- Pd₃Sc₄ (space group #166): HSE06 electronic density of states near the Fermi level (within about 0.2 eV) 0.540 states/eV per atom, G_Hill 37.07 GPa, Hill-averaged Young's modulus 98.45 GPa, C11 142.6 GPa, C12 74.30 GPa, C13 73.98 GPa
- NiFe₇ (space group #225): PBEsol (remark: not the ground state; doubtful) electronic density of states near the Fermi level (within about 0.2 eV) 1.456 states/eV per atom, electron spin polarization in an energy window around EF 22.91 %, G_Hill 136.5 GPa, Hill-averaged Young's modulus 340.8 GPa, C11 329.3 GPa, C12 174.4 GPa
- WNbCr₂N₄ (space group #156), under biaxial strain of +1.6% in the (0001) plane: r2SCAN+rVV10 electronic density of states near the Fermi level (within about 0.2 eV) 0.387 states/eV per atom
- Pt2NiCuAl6 (space group P3m1), on the lattice of Pt2NiAgAl6: r2SCAN+rVV10 electronic density of states near the Fermi level (within about 0.2 eV) 0.192 states/eV per atom
- Hf5RhRu4 (space group P4/mmm), +1% biaxial strain in the (001) plane: PBEsol (remark: doubtful) electronic density of states near the Fermi level (within about 0.2 eV) 0.383 states/eV per atom
- AgNiRhCo (space group #35): HSE12s electronic density of states near the Fermi level (within about 0.2 eV) 0.430 states/eV per atom, electron spin polarization in an energy window around EF -36.40 %, largest local spin magnetic moment μ_spin 2.104 μ_B
- AlAuAg₂Sc₄ (space group #166): vdW-DF3-opt2 electronic density of states near the Fermi level (within about 0.2 eV) 0.856 states/eV per atom
- A15 AlMo₃, uniaxial strain ε = -1% along [111]: r2SCAN electronic density of states near the Fermi level (within about 0.2 eV) 0.440 states/eV per atom, E(ε) − E(0) 1.455 meV/atom, σ (uniaxial, tension positive) -2.931 GPa